crystal; symmetry; method; in-plane birefringence Δn
silver(I) tricyanomethanide; #46; derived from perturbation theory for the dielectric response (r²SCAN); 0.078